Computed values

PET-OMat-S (machine-learned potential) predicts that SrAgNiAs2(100) (I-4m2, No. 119) (8.5 Å slab) has a surface energy of 0.59 J/m2.

PBE+D3(BJ) predicts that Rb2CdI3Cl (Immm) has an energy of formation of -1.44 eV/atom.

PBEsol gives Sb substituting for Se in MgZnSSe (P3m1) (1 in 9) a substitution energy of 2.75 eV.

PBEsol predicts that the (100) surface of TiNbO4 (Cmmm) (6.6 Å film) (remark: doubtful: it includes the strain energy of another functional's geometry) has a surface energy of 0.66 J/m2.

r2SCAN predicts that CaPbZr2O6 (Pmm2) (remark: doubtful: it includes the strain energy of another functional's geometry) has an energy of formation of -3.13 eV/atom.

PBE predicts that L10 FePt(101) (P4/mmm, No. 123) (4.4 Å slab) (remark: doubtful: it includes the strain energy of another functional's geometry) has a surface energy of 1.87 J/m2.

SevenNet-l3i5 (machine-learned potential) gives Sc3MgC (Pm-3m) a shear modulus (Hill average) of 42.79 GPa, a Young's modulus (Hill average) of 110.6 GPa, an elastic constant C11 of 166.5 GPa, an elastic constant C12 of 50.11 GPa and an elastic constant C44 of 34.77 GPa.

HSE06@PBE predicts that a 2D sheet of BN (Fmm2, No. 42) (5-layer stack) has a calculated band gap of 5.66 eV. When BN (hexagonal, P63/mmc) is measured, the band gap is 5.9 eV (monolayer, 298 K, approximate value).

HSE06@PBE predicts that the (11-20) surface of wurtzite AlN (P63mc) (7.8 Å film) has an electron affinity of 2.62 eV. When AlN (wurtzite, P63mc) is measured, the electron affinity is 1.9 eV (298 K).

PET-OMat-S (machine-learned potential) gives As substituting for Si in Ge2Si (P21/m) (1 in 8) a substitution energy of 0.19 eV.

PBE gives LaNi2P2(100) (I4/mmm, No. 139) (6.0 Å slab) a mean distance to the nearest neighbour of 2.375 Å, a distance between the film's outermost nuclei of 4.259 Å and a shortest distance between two atoms of 2.177 Å.

PBE gives wurtzite ZnS (P63mc) an energy of formation of -0.80 eV/atom. Experimentally, ZnS (sphalerite, F-43m) has a formation enthalpy of -202.9 kJ/mol (298 K).